We ran PBE+D4 on the (010) surface of In2GaAlN4 [Cm] (8.4 Å film) and found that its electron affinity χ is 4.5 eV.
When a neutral Al-on-Pt antisite in cubic Al₂PtLi [No. 225] (32-site supercell) is calculated with revTPSS, the electronic DOS in a window of about ±0.4 eV centered on the Fermi energy is 0.195 states/eV per atom.
We ran GGA-PBE on L12 trinickel silicide and found that its a-axis length is 3.506 angstrom. Experimentally, it has a = 3.5 Å (L1_2).
When the MnP-type cobalt arsenide(001) surface (8.8 Å thick film) is calculated with DFT-LDA, the magnetization M is 0.0 μB/atom.
We ran PET-MAD-S 1.6 (machine-learned potential) on substitutional Si on the Ge site (site 6 of 6) in trigonal Ge₃C [No. 156] (substituted fraction x = 1/24) and found that its substitution energy E_sub is -0.2 eV.
We ran PBE0@PBE on a neutral Cd-on-Te antisite in trigonal Zn₂Cd₂Se₂TeS [No. 156] (32-site supercell) and found that its calculated width of the largest electronic gap close to EF is 1.437 eV and its calculated HOMO-LUMO gap is 0.428 eV.
When a neutral vacant S site (site 1 of 8) in triclinic Mo₂WNbS₈ [No. 1] (relative to the pure elements, supercell of 24 atoms) is calculated with r2SCAN+rVV10 (remark: doubtful: it includes the strain energy of another functional's geometry), the defect formation energy is 3.7 eV.
When the (100) surface of In2NP [Pmn21] (5.7 Å film) is calculated with GGA-PBEsol, the average nearest-neighbor distance ⟨dNN⟩ is 2.215 angstrom, the extent of the slab's atomic coordinates along the surface normal is 4.694 angstrom and the shortest nearest-neighbor distance is 2.074 angstrom.
When the B1 titanium carbide(001) surface (10.7 Å thick film) is calculated with GGA-PBE, the surface energy is 1.6 J/m². In experiments on TiC (Fm-3m), the mean surface energy is 1.19 J/m² (polycrystal).
We ran r2SCAN meta-GGA on substitutional Se on the N site (site 3 of 4) in monoclinic Si₂GeN₄ [No. 11] (substituted fraction x = 1/16) (remark: doubtful: it includes the strain energy of another functional's geometry) and found that its substitution energy E_sub is 5.3 eV.
We ran GGA-PBE on the rhombohedral Cu₃InO₂(0001) surface [No. 166] (6.5 Å thick film) and found that its electron affinity χ is 3.8 eV.
When rhombohedral YAlO₃ (yttrium orthoaluminate) [No. 167] is calculated with RPBE, the E_f is -3.1 eV per atom. In experiments on YAlO3 (perovskite, Pnma), the formation enthalpy is -1813.4 kJ/mol (298 K).
When the orthorhombic GeSiO₄(010) surface [No. 18] (4.7 Å thick film) is calculated with GGA-PBE, the surface energy is 0.4 J/m².
When a film, in (112̄0) orientation, of PtLi (thickness ~8 Å, In replacing the outermost Li atoms) is calculated with GGA-PBE, the average nearest-neighbor distance ⟨dNN⟩ is 2.650 angstrom, the distance between the outermost atomic planes is 8.029 angstrom and the separation between a replacement atom and the closest atom in the rest of the thin film is 2.760 angstrom.
When trigonal Al₃GaIn₂N₆ [No. 157] is calculated with GGA-PBE, the volume per atom is 13 Å^3/atom.
We ran GGA-PBEsol on the (101̄0) surface of trigonal Fe₂Si (diiron silicide) [No. 164] (6.7 Å thick film) and found that its average nearest-neighbor distance ⟨dNN⟩ is 2.345 angstrom, its extent of the slab's atomic coordinates along the surface normal is 5.549 angstrom and its shortest nearest-neighbor distance is 2.319 angstrom.
We ran GGA-PBEsol on orthorhombic InCo₂HfSc [No. 65] (remark: doubtful: it includes the strain energy of another functional's geometry) and found that its E_f is -0.3 eV per atom.
When the hexagonal SnMn₃(0001) surface [No. 194] (6.5 Å thick film) is calculated with GGA-PBE, the surface energy is 1.6 J/m².
When γ-yttrium disilicate is calculated with HSE06@PBE, the calculated band gap is 6.8 eV.
We ran GGA-PBE on an ultrathin sheet of HfNCl (hafnium nitride chloride) and found that its a-axis length is 3.588 angstrom and its distance between the outermost atomic planes is 6.228 angstrom.
When the orthorhombic TiTaO₄(010) surface [No. 65] (6.8 Å thick film) is calculated with GGA-PBE, the surface energy is 0.4 J/m².
We ran SevenNet-l3i5 (machine-learned potential) on tetragonal Pb₂ZrHfBa₄O₁₂ [No. 139] and found that its B0 is 126 GPa.
We ran GGA-PBEsol on triclinic Nb₂Ta₄TiHfC₈ [No. 2] and found that its E_f is -0.8 eV per atom.
When monoclinic PbSi₃C₃Sn [No. 6] is calculated with r2SCAN meta-GGA, the volume per atom is 16 Å^3/atom.
We ran PET-OMat-S (machine-learned potential) on monoclinic Pb₂Si₄C₃Ge₃ [No. 8] and found that its B0 is 46 GPa.
We ran GGA-PBE on substitutional Zn on the In site in hexagonal AlInHf₄C₂ [No. 187] (substituted fraction x = 1/4) and found that its electronic DOS in a window of about ±0.4 eV centered on the Fermi energy is 0.343 states/eV per atom.
When substitutional Zr on the Ti site (15-fold site) in hexagonal Nb₃Ti₇Si₆ [No. 189] (substituted fraction x = 1/14) is calculated with GGA-PBEsol, the electronic DOS in a window of about ±0.4 eV centered on the Fermi energy is 0.763 states/eV per atom.
When a neutral vacant S site (site 4 of 4) in orthorhombic Mo₃WS₈ [No. 25] (24-site supercell) is calculated with HSE06@PBE, the calculated width of the largest electronic gap close to EF is 0.763 eV and the calculated HOMO-LUMO gap is 0.763 eV.
We ran GGA-PBE on a (111) film of LiZn (about 14 Å thick, with Cd for the outermost Zn) and found that its electronic DOS in a window of about ±0.2 eV centered on the Fermi energy is 0.412 states/eV per atom.
We ran RPBE on the CaF2-type cobalt disilicide(111) surface (12.3 Å thick film) and found that its electronic DOS in a window of about ±0.2 eV centered on the Fermi energy is 0.517 states/eV per atom.
We ran GGA-PBEsol on a neutral C vacancy in TiNbC [P3m1] (27-atom cell) and found that its avg. 1NN radial relaxation around the defect (+ outward, − inward) is 0.071 angstrom and its maximum displacement of a host atom from its unrelaxed position is 0.105 angstrom.
When trigonal Si₂CGe [No. 156] is calculated with GGA-PBE, the electronic DOS in a window of about ±0.2 eV centered on the Fermi energy is 0.217 states/eV per atom.